DFT results

Formula, Symmetry, System, Functional, Remark, Result
free-standing (111) slab of monoclinic (P21/c) ZrO₂ with 6 cation layers, -, "bare, doped with 2 La for Zr and 1 O vacancy per 49 Å² cell, dopants in the second cation layer", r2SCAN+rVV10, not checked against measurements, mean effective coordination number of La 7.15; mean bond length of La 2.450 Å; mean Bader charge of La 2.16 e; shortest distance from La to La 3.65 Å; shortest distance from La to O vacancy 3.51 Å; mean change in the bond vectors far from the dopants 0.07 Å
the reaction cyclo[CH2CH2CH2CH2CH2CH2]* → cyclo[CH2CH2CH2CH2CH2CH]* + H* on Si/Ti-terminated C54-TiSi2(131) (axes a < b < c), -, -, optB88-vdW//rev-vdW-DF2, the same calculation in rev-vdW-DF2 missed its lab check, activation barrier from the adsorbed reactant 0.96 eV; energy of the transition state relative to the gas-phase reactant 0.06 eV
amorphous Si₃N₄ substrate covered with NH₂ at 4.3 per nm² and NH at 4.3 per nm², -, "etch step (*N)SiF3 + HCl(g) → *NH + SiClF3(g) (HCl breaking the last Si-N back bond; once the site has reacted with 2 HF; the site also has a dative bond to *NH2), at the Si that starts bonded to F at 1.61, F at 1.61, F at 1.63, N at 1.73 and N at 2.15 Å, whose 1.73 Å bond breaks, 1.16 nm² cell", RPBE//r2SCAN+rVV10, "not checked against measurements; its edge-sharing tetrahedra may be unusually reactive; one patch of a glass that a learned potential made; one site of one small amorphous model; the surface is metastable, as it has a lower form", reaction energy (from the separated reactants to the separated products) -0.61 eV
In-Ga-O in the amorphous phase (In:Ga at. ratio 1:1), -, "O atom (bonded to 1 In and 2 Ga; 2.76 Å from the defect) at interstitial H (charge +1; as a hydroxyl; nearest metals Ga at 2.4 Å, Ga at 2.5 Å, Ga at 2.5 Å, Ga at 2.6 Å and In at 3.2 Å)", r²SCAN, "not checked against measurements; a learned potential made the glass; without the cell's charged background, about 0.2 eV higher per unit of positive charge; with the core hole its sign may differ", initial-state O 1s binding-energy shift (relative to its element's mean in the defect-free film) -0.27 eV; initial-state O 1s binding-energy shift (relative to the same atom without the defect) 0.14 eV
4H-SiC, P6₃mc, "S-vacancy pair (SC–VSi), in its lowest form at each charge", DD-r2SCAN, not checked against measurements, "lowest principal value of the elastic dipole (positive if it expands the crystal) (charge -1, Fermi level at the valence band top) 6.4 eV; middle principal value of the elastic dipole (positive if it expands the crystal) (charge -1, Fermi level at the valence band top) 10.8 eV; highest principal value of the elastic dipole (positive if it expands the crystal) (charge -1, Fermi level at the valence band top) 18.2 eV"
a-In–Ga–Zn–O with cation ratio In:Ga:Zn = 1:2:1, -, "O atom (neighbours Ga at 1.83 Å (which has 4 O), Ga at 1.85 Å (5 O), Zn at 1.97 Å (4 O), Ga at 2.31 Å (4 O); 3.03 Å from the defect) at an O vacancy (charge 0; the missing O was bonded to 1 In and 2 Ga; nearest metals Ga at 1.5 Å, Ga at 1.6 Å, In at 2.3 Å, Zn at 2.9 Å and Zn at 2.9 Å)", r²SCAN, not checked against measurements; a learned potential made the glass; with the core hole its sign may differ, initial-state O 1s binding-energy shift (relative to its element's mean in the defect-free film) -0.11 eV; initial-state O 1s binding-energy shift (relative to the same atom without the defect) -0.29 eV
the aqueous cleavage of the Si-Ge bond of SiH2F-GeH3 (a cluster model of SiGe) by F⁻, -, "3 further explicit waters, etchant at 1 mol/L, associative path", LC-ωPBE-D3(BJ)/SMD//B3LYP-D4, this method missed its lab check, "Gibbs energy of the second transition state relative to the separated reactants (Si-Ge breaks, 25 °C) 57.1 kJ/mol; Gibbs energy of the second intermediate relative to the separated reactants (with the bond broken and a new group on the center, 25 °C) 57.0 kJ/mol"
interstitial of Ti within the atomic layer of free-standing single-layer TiS₃, -, -, rev-vdW-DF2, depends on the cell's size; a carrier spreads over the cell; the same atoms are lower as another defect; not checked against measurements, formation energy when neutral (from hcp Ti) -0.70 eV; formation energy when neutral (Ti-rich) -0.70 eV; formation energy when neutral (S-rich) 3.46 eV
amorphous SiO2 of low density, -, "reaction Si-O + HCl → Si-Cl + H-O of one molecule with one Si-O bond, at one 1.62 Å bond picked for a low transition state, with the attacked Si bonded to 4 O, and the leaving O to 2 Si at an angle of 129° to the bond, at the transition state", r2SCAN+rVV10, the glass is a bond-switching model; the attacked bond doesn't fully break, imaginary wavenumber with the rest of the glass held still 376 cm-1; distance from the attacked Si to the leaving O 1.75 Å; distance from the attacked Si to the molecule's Cl 2.46 Å; distance from the molecule's Cl to the transferred H 1.63 Å; distance from the leaving O to the transferred H 1.14 Å
decomposition of adsorbed RhCl(PF₃)₂ to adsorbed RhCl(PF₃) and adsorbed PF₃ on Rh(211) with 11.2 preadsorbed H atoms per nm², -, 1.78 nm² cell, rev-vdW-DF2, an earlier saddle may be higher; a reactant or product has no intact minimum, Rh-P distance in the transition state (breaking bond) 3.74 Å; magnitude of the transition state's imaginary frequency (rigid slab) 42 cm-1; net Bader charge on the adsorbate in the transition state -0.25 e
the reaction Mo((CH3)3CN)2Cl2* → Mo((CH3)3CN)2Cl* + Cl* on Mo(110) precovered with 9.1 NH per nm², -, 1.75 nm² cell, optB88-vdW//rev-vdW-DF2, "the same calculation in rev-vdW-DF2 missed its lab check on clean surfaces' barriers; the layer has a lower arrangement that the search missed; the barrier may be far too high, as the path may not begin at the reactant's lowest pose; no saddle was found on the path", energy of the proposed path's top relative to the gas-phase reactant -3.13 eV
saddle point of the gas-phase ZrF₄ + HN(CH₃)₂ → Zr(N(CH₃)₂)F₃ + HF protolysis step, -, singlet path, ωB97X-D3(BJ), -, magnitude of the imaginary frequency 175 cm-1; total Hirshfeld charge on the first reactant's atoms -0.15 e
2H-MoTe2, P63/mmc, F on Te's site, r2SCAN+rVV10 with HSE06 band edges, this method missed its lab check on levels, zero phonon line (hole capture at charge 0) 0.79 eV; relaxation energy (hole capture at charge 0) 0.38 eV; mean phonon energy (hole capture at charge 0) 15 meV; lower bound on the Huang Rhys factor (hole capture at charge 0) 25.7; classical barrier to nonradiative capture (hole capture at charge 0) 0.11 eV; emission width at 300 K (hole capture at charge 0) 0.33 eV
a 6-atom Pd cluster on bare TaC(100), -, "lowest form found, unreacted with the surface", RPBE, the same calculation in r2SCAN+rVV10 missed its lab check, binding energy per atom against isolated adatoms (positive if bound) 0.38 eV; energy to detach one atom as an isolated adatom 0.35 eV; binding energy per atom against free atoms (positive if bound) 3.02 eV; energy to split into adsorbed clusters of 4 and 2 atoms 0.48 eV; energy to split into adsorbed clusters of 3 and 3 atoms 0.68 eV
tetragonal HfSiO₄, I4₁/amd, "Sb dopant on a Hf site (SbHf), charge 0, spin 1/2, about D2d symmetry", r2SCAN on HSE06 geometries, this charge is never the stable one, net spin on all the Hf atoms 0.00 electrons; net spin on all the O atoms 0.62 electrons; net spin on all the Sb atoms 0.35 electrons; net spin on all the Si atoms 0.03 electrons
"alpha-AlF₃ (011̄2), 6-fold coordinated site", -, "reaction Al* + 3 F* + 3 SiCl4(g) → Al vacancy + AlCl3(g) + 3 SiFCl3(g) at a top Al atom (originally bonded to 6 F), 1.92 nm² cell", HSE06-D3(BJ)//r2SCAN+rVV10, r2SCAN+rVV10 missed its lab check on which materials etch, overall reaction energy per atom removed 4.46 eV
monoclinic ZrO₂, P2₁/c, "Ca-Cl pair (CaZr–ClO), charge -2, spin 1/2, on the O site with 3 Zr at a mean 2.09 Å, about C1 symmetry, nucleus: Zr with 7 O at 2.07 to 2.29 Å, 3.11 Å from the atom with the most spin", PBEsol on HSE06 geometries, "hardly checked against measurements for such a metal; the orbital term is left out, and may be large; the isotropic part lacks core polarization", axial ⁹¹Zr hyperfine coupling b (A∥ = a + 2b) -7.31 MHz
Ge, Fd-3m, "ordered alloy with Be on 1 of 16 Ge sites, neutral Ge15Be cell of symmetry F-43m, in shear on (111) along [11-2], other stresses relaxed", GGA-PBEsol, -, true shear stress (at 36.8% shear strain) 4.61 GPa; true shear stress (at 38.5% shear strain) 4.34 GPa
trigonal V₂N, P3̄1m, "Cd dopant on a vanadium site (Cd(V)), rich limits set by the pure elements or spontaneous vacancies, ignoring other compounds", optB86b-vdW on r2SCAN geometries, not checked against measurements, "solution energy (V-rich, Cd from bulk Cd) 4.31 eV; solution energy (N-rich, Cd from bulk Cd) 2.66 eV"
cubic Y₂O₃, -, "Hf-vacancy pair (HfY–VO), charge 0, spin 1/2, on the Y site with 6 O at a mean 2.28 Å, about C1 symmetry, nucleus: Y with 5 O at 2.24 to 2.35 Å, with the most spin", PBEsol on HSE06 geometries, -, net spin on the atom (in its Voronoi cell) 0.195 electrons
a-In–Ga–Zn–O with cation ratio In:Ga:Zn = 1:4:1, -, "O atom (bonded to 3 Ga; 2.62 Å from the defect) at an O vacancy holding one H (charge -1; as H on metal; the missing O was bonded to 1 In, 2 Ga and 1 Zn; nearest metals Ga at 1.7 Å, Zn at 2.1 Å, In at 2.3 Å, Ga at 2.6 Å and Ga at 3.4 Å)", r²SCAN, "such values missed their lab check; a learned potential made the glass; metals trap two of the electrons, and in HSE06 such forms are almost never as stable as charge +1; includes a lasting rearrangement of the glass", quadrupole coupling C_Q of ¹⁷O 4.79 MHz; field-gradient asymmetry η 0.48
low-density amorphous structure of InGaZnO₄ at 5.24 grams per cubic centimetre, -, "Zn atom (neighbours O at 1.92, 1.92 and 1.96 Å; nearest metal Ga at 2.66 Å; 2.22 Å from the defect) at an O vacancy holding one H (charge 0; as H on metal; the missing O was bonded to 2 In and 2 Zn; nearest metals In at 2.0 Å, Zn at 2.2 Å, Zn at 2.2 Å, In at 2.2 Å and Ga at 2.7 Å)", LAK on r2SCAN geometries, not checked against measurements; a learned potential made the glass; it may ionize in a larger cell; the isotropic part lacks core polarization; this form is never the stable one in HSE06, isotropic ⁶⁷Zn hyperfine coupling 150 MHz; principal ⁶⁷Zn hyperfine value (smallest in size) 135 MHz; principal ⁶⁷Zn hyperfine value (middle in size) 147 MHz; principal ⁶⁷Zn hyperfine value (largest in size) 168 MHz
H-terminated InN(0001̄), -, "reaction Mg(C5H5)2(g) + H* → MgC5H5* + C5H6(g) (exchange with a surface group; the molecule's C atom bonds to the surface group's H atom, and the rest of the molecule stays on the surface) at a surface N atom, H on three top atoms in four, 1.30 nm² cell", transition-state theory on HSE06-D3(BJ)//r2SCAN+rVV10, not checked against measurements; a lower path may exist; the saddle may be that of another motion, "log10 of the rate constant of crossing the barrier in s⁻¹ (from the adsorbed state, 400 °C) 1.7; log10 of the rate constant of crossing the barrier in s⁻¹ (from the adsorbed state, 550 °C) 3.8; log10 of the rate constant of crossing the barrier in s⁻¹ (from the adsorbed state, 700 °C) 5.2"
Ga-Zn-O in the amorphous phase (Ga:Zn at. ratio 2:1), -, "O atom (neighbours Ga at 1.90 Å (which has 4 O), Ga at 1.90 Å (4 O), Ga at 2.01 Å (5 O), Zn at 2.22 Å (5 O); 2.72 Å from the defect) at an O vacancy (charge +2; the missing O was bonded to 2 Ga and 1 Zn; nearest metals Zn at 2.4 Å, Ga at 2.5 Å, Ga at 2.8 Å, Ga at 2.9 Å and Zn at 3.3 Å)", r2SCAN with half a core hole, such values missed their lab check; a learned potential made the glass, shift of the onset of the O K-edge absorption (relative to the same atom without the defect) -0.17 eV; shift of the centroid of the O K-edge absorption (relative to the same atom without the defect) 0.06 eV